DFT results

Task: estimate the DFT (PBEsol) result for the Hf-Ti-Mo-Ni compound HfTiMoNi in F$\bar{4}$3m, #216.
Answer: DOS near E$_F$ (about ±0.2 eV) 0.520 states/eV per atom, average band velocity magnitude at E$_F$ 3.435 10⁵ m/s, VRH shear modulus G 77.77 GPa, Young's modulus E in the Hill approximation 203.3 GPa, elastic modulus C$_{11}$ 288.4 GPa and elastic modulus C$_{12}$ 119.0 GPa